Computed values

According to HSE06, CoP3 [No. 204] has a calculated min. direct gap of 0.58 eV. At the HSE06 level, ZnIn2SnO6 [No. 73] shows a calculated min. direct gap of 2.69 eV and a calculated band-gap energy (incl. SOC) of 2.69 eV. At the HSE06 level, KMgCl3 [No. 62] shows a calculated min. direct gap of 6.27 eV. According to HSE06, alpha-K2ZnBr4 has a calculated min. direct gap of 4.96 eV.